crystal; symmetry; case; method; volume [Å³ per atom]
CoNi4Si10; Immm; -2% biaxial strain in the (100) plane; r2SCAN; 12.5